Q: What does PBEsol on HSE06 geometries give for Tc_C in diamond (C) (charge +1, spin 1, about Td symmetry, nucleus: Tc with 12 C at 1.84 to 2.58 Å, part of the defect and with the most spin) (remark: not checked against measurements)?
A: The quadrupole coupling eQVzz/h of ⁹⁹Tc is 0.00 MHz.

Task: estimate the r2SCAN on HSE06 geometries result for Tc_Si in beta-Si3N4 (charge +2, spin 1/2, about Cs symmetry, nucleus: Tc with 4 N at 1.82 to 1.85 Å, part of the defect and with the most spin) (remark: not checked against measurements).
Answer: quadrupole coupling eQVzz/h of ⁹⁹Tc 14.5 MHz